harmonic transition-state theory on r²SCAN+rVV10//rev-vdW-DF2 run on the reaction Ni(EtCp)2* → Ni(cyclo[C(CHCH3)CHCHCHCH])(EtCp)* + H* on Al-terminated NiAl(100) (remark: the same calculation in rev-vdW-DF2 missed its lab check on barriers; a bond is so stretched that an adsorbate may be little more than its pieces) finished: log10 of the backward rate constant in s⁻¹ (300 °C, per site at unit coverages) = -23.4
r2SCAN run on a-In-Zn-O (cation ratio In:Zn = 2:1), O atom (bonded to 4 In and 1 Zn; to 3 In and 1 Zn without the defect; 3.40 Å from the defect) at an O vacancy holding one H (charge -1; as H on metal; the missing O was bonded to 3 In and 1 Zn; nearest metals In at 1.8 Å, In at 2.3 Å, Zn at 2.7 Å, In at 3.7 Å and In at 3.8 Å) (remark: such values missed their lab check; a learned potential made the glass; it may ionize in a larger cell; metals trap two of the electrons, and in HSE06 such forms are almost never as stable as charge +1) finished: quadrupole coupling C_Q of ¹⁷O = -1.42 MHz, field-gradient asymmetry η = 0.32